First-principles data

- Y2H2BrI3 (space group P-3m1), P-3m1 order with 5% unlike pairs: CAM-B3LYP (remark: doubtful: it includes the strain energy of another functional's geometry) configurational energy relative to the ordered P3m1 structure containing 20% unlike pairs 0.148 meV/atom
- HfWSi2C4 (space group P3m1), P3m1 order with 30% unlike pairs: HSE06 (remark: doubtful: it includes the strain energy of another functional's geometry) configurational energy relative to the ordered P3m1 structure containing 20% unlike pairs 26.24 meV/atom
- ZrNb2Si2C5 (space group P3m1), P3m1 order with 10% unlike pairs: PET-OMat-S (machine-learned potential) configurational energy relative to the ordered P3m1 structure containing 20% unlike pairs -2.801 meV/atom
- ordered Mg0.25Cd0.5Hg0.25Te (space group P3m1, trigonal), 10% unlike-species pairs, P3m1 ordering: LDA configurational energy relative to the ordered P3m1 structure containing 20% unlike pairs -0.835 meV/atom
- ordered In0.25Ga0.375Al0.375As (space group P3m1, trigonal), 30% unlike-species pairs, P3m1 ordering: GFN1-xTB (tight binding) configurational energy relative to the ordered P3m1 structure containing 20% unlike pairs 17.17 meV/atom
- TiTa2Si2C5 (space group P3m1, trigonal), 10% unlike-species pairs, P3m1 ordering: HSE06 (remark: doubtful: it includes the strain energy of another functional's geometry) configurational energy relative to the ordered P3m1 structure containing 20% unlike pairs -4.621 meV/atom
- Hf2TiSiC4 (space group P3m1), P3m1 order with 40% unlike pairs: PBEsol configurational energy relative to the ordered P3m1 structure containing 20% unlike pairs -45.74 meV/atom
- ZrHf2SiC4 (space group P3m1, trigonal), 40% unlike-species pairs, P3m1 ordering: HSE06 configurational energy relative to the ordered P3m1 structure containing 20% unlike pairs 0.842 meV/atom
- ordered Mg0.25Cd0.25Hg0.5Se (space group P3m1, trigonal), 40% unlike-species pairs, P3m1 ordering: SCAN+rVV10 (remark: doubtful: it includes the strain energy of another functional's geometry) configurational energy relative to the ordered P3m1 structure containing 20% unlike pairs 2.638 meV/atom
- MoW2SiC4 (space group P3m1, trigonal), 40% unlike-species pairs, P3m1 ordering: LAK (remark: doubtful: it includes the strain energy of another functional's geometry) configurational energy relative to the ordered P3m1 structure containing 20% unlike pairs 4.416 meV/atom
- ordered Cd0.25Mg0.5Zn0.25S (space group P3m1, trigonal), 30% unlike-species pairs, P3m1 ordering: revTPSS (remark: doubtful: it includes the strain energy of another functional's geometry) configurational energy relative to the ordered P3m1 structure containing 20% unlike pairs -0.233 meV/atom
- Ga4NP2As (space group P3m1, trigonal), 10% unlike-species pairs, P3m1 ordering: HSE06 (remark: doubtful: it includes the strain energy of another functional's geometry) configurational energy relative to the ordered P3m1 structure containing 20% unlike pairs -1.181 meV/atom